Calculated properties

amorphous SiO$_{2}$ surface at a coverage of 4.1 OH per nm², Sb atom (in C2H5OSb; bonded to O, and to 2 O of the surface) of the adsorbed product of the step O-H* + O-Sb(OEt)2* → (O)2Sb(OEt)* + EtOH (earlier: Sb(OEt)3 binds at O-H and loses OEt as EtOH), adsorbate coverage of 0.69 per nm² / r2SCAN ΔSCF on r2SCAN+rVV10 geometries (remark: not checked against measurements; one small patch, and a learned potential made the glass; the surface is metastable, as it has a lower form; the product may have lower forms; less sure, as electrons probably drifted into a level that the hole pulls down) / core-level Sb 3d5/2 binding-energy shift (relative to Sb bonded to 3 O in gaseous Sb(OEt)3) 0.51 eV / final-state (screening) part of the Sb 3d5/2 shift (relative to Sb bonded to 3 O in gaseous Sb(OEt)3) -0.48 eV